DFT results

Q: What does r2SCAN+U give for KNiH9C2O10 in P-1?
A: The Ni NQCC (absolute value) is 3.68 MHz, the highest pure quadrupole resonance frequency of nickel is 2.01 MHz, the C-site V_zz is 2.86 ×10²¹ V/m² and the EFG asymmetry (C) is 0.37.

Q: What does r2SCAN+rVV10 give for C6H4Br2ClN in P2_1/c?
A: The enthalpy of formation is -0.04 eV per atom.

Q: What does r2SCAN + SOC give for C7H8MnO7 in P3221?
A: The magnetocrystalline anisotropy constant is -0.035 MJ/m³ and the MAE is -0.055 meV per magnetic atom.

Task: estimate the r2SCAN+rVV10 result for strontium mercury antimonide (Sr3Hg2Sb4) in C2/m.
Answer: interband part of Im ε(ω) at a photon energy of 3 eV 16 and interband part of Im ε(ω) at a photon energy of 5 eV 6.7

Q: What does r²SCAN give for BaSr5O6 in C2/m?
A: The bulk modulus is 90 GPa.

Q: What does r²SCAN give for the Y-Zr-Cu compound Y4ZrCu5 in P4/mmm?
A: The average on-site plus induced spin moment μ_s per Zr is 0.65 μ_B.

Q: What does r2SCAN+rVV10 give for strontium bismuth selenide (SrBiSe3) in P2_12_12_1?
A: The enthalpy of formation is -1.19 eV per atom.

Task: estimate the r²SCAN result for copper gallium bromide (CuGaBr4) in P-42c.
Answer: non-SOC r2SCAN band gap 2.03 eV

Task: estimate the r2SCAN+rVV10 result for C6H4BCl3N2Se in C2/m.
Answer: elastic constant C11 24.7 GPa, elastic constant C12 10.4 GPa, elastic constant C13 8.7 GPa, elastic constant C22 15.2 GPa, elastic constant C23 4.1 GPa and elastic constant C33 33.8 GPa

Task: estimate the r²SCAN result for Mo5Cr in Cmmm.
Answer: unscreened Drude plasma frequency ħω_p 6.17 eV, minimum unscreened plasma energy over polarizations 5.54 eV, lowest plasmon excitation energy 11.09 eV, solar-weighted absorptance of an optically thick sample 34 %, T_vis of a 10 nm film 13 % and hyperbolic spectral bandwidth Δ(ħω) 0.00 eV

Task: estimate the r2SCAN+rVV10 result for BaAsSe3 in P2_1/c.
Answer: shear modulus μ 11.5 GPa, elastic modulus 30.4 GPa, ν 0.32, D_calc 4.96 g/cm3, incompressibility K 27.4 GPa and universal elastic anisotropy (A_U) 1.4

Q: What does r2SCAN + SOC give for sodium bismuth gold chloride (Na2BiAuCl6) in P1?
A: The SOC-corrected r2SCAN band gap is 2.51 eV.

Q: What does r2SCAN+rVV10 give for C10H10F3NO7 in P-1?
A: The hole mass 18° off the a-axis is 9.1 m0 and the m*_h (13° off [110]) is 17 m0.

Task: estimate the r2SCAN+rVV10 shifted to the HSE06 gap result for Si2PoSe3 in Cm.
Answer: static refractive index n(0) 2.47, electronic dielectric constant 6.11, index of refraction at 589 nm 2.69, optical anisotropy Δn in the long-wavelength limit 0.381, Δn at 589 nm 0.466 and direct optical absorption onset E_onset at 1 μm⁻¹ 2.36 eV

Q: What does r²SCAN give for Sm-211 (BaSm2CuO5) (remark: 4f levels left out)?
A: The E_hull is 0.0 meV/atom, the D_calc is 7.44 g/cm3 and the total magnetic moment μ_tot excluding 4f electrons is 0.00 μB per formula unit.

Task: estimate the r²SCAN result for V2ZnAl in P4/mmm (remark: elastically unstable).
Answer: D_calc 5.65 g/cm3